Calculated properties

formula  space group  functional  temperature coefficient of resistivity at 300 K [% per K]  volume resistivity at 77 K [μΩ cm]  lowest 8 nm nanowire resistivity among the three axes at 300 K [μΩ cm]  current-weighted electron mean free path at 300 K [nm]  Drude relaxation time at 300 K [fs]  Wiedemann–Franz electronic thermal conductivity at 300 K [W/mK]
TbAu2Al2  #129  r2SCAN meta-GGA  0.35  3.7  28  7.0  8.5  40
dizirconium silicide  #140  r2SCAN meta-GGA  0.38  2.4  20  9.9  19  36
Sc5Bi4Se  #139  r2SCAN meta-GGA  0.35  12  92  8.2  12  12
YGaI  #164  PBEsol + spin-orbit coupling  0.36  12  86  8.6  24  10
δ-dinickel silicide  -  r2SCAN meta-GGA  0.38  2.5  29  7.3  14  40
LaPdPb  #189  r2SCAN meta-GGA  0.34  12  49  9.0  20  14
Ti3S4  #176  r2SCAN meta-GGA  0.40  6.8  94  7.0  21  10
B1 scandium antimonide  -  PBEsol + spin-orbit coupling  0.37  2.2  49  24  34  46